Calculated properties

r2SCAN meta-GGA run on AlCr₃N₄ (I4/mmm, no. 139) finished: density = 5.64 g/cm³, energy above competing phases = 63 meV/atom, cohesive energy = 5.14 eV/atom
DFT (PBE) run on PrZn₃P₃ (P6₃/mmc, no. 194) finished: density = 4.97 g/cm³, energy above competing phases = -18 meV/atom, states at Fermi level = 0.03 per eV per atom